r2SCAN meta-GGA predicts that MgZnO₂:Ge (space group Pmc2₁) with Ge substituting 12.5% of Zn, [Ge_Zn] = 2.6×10²¹ cm⁻³ (ordered alloy, periodic array of neutral dopants, at the undoped r2SCAN lattice, site symmetry m) (remark: not checked against measurements; the host is distorted throughout the cell; another form is close in energy, and other methods may prefer it) has an average distance from Ge to its nearest neighbors of 2.170 Å, a shortest distance from Ge to an atom in its first coordination shell of 1.929 Å, a d_max(Ge–NN) of 2.881 Å, a distance of Ge from the ideal lattice position of 0.06 Å, an average first-nearest-neighbor (1NN) distance at the host site prior to substitution of 1.982 Å and a mean Δa/a_0 (free cell) of 0.434 %.
r2SCAN meta-GGA gives InAlP2 (P-4m2) with Ge on 6.25% of the In sites (6.8×10²⁰ cm⁻³) (ordered alloy, periodic array of neutral dopants, at the undoped r2SCAN lattice, site symmetry -42m) (remark: not checked against measurements) an average distance from Ge to its nearest neighbors of 2.459 Å, a distance of Ge from the ideal lattice position of 0.00 Å, a total spin moment per impurity of 0.93 μB and an average first-nearest-neighbor (1NN) distance at the host site prior to substitution of 2.538 Å.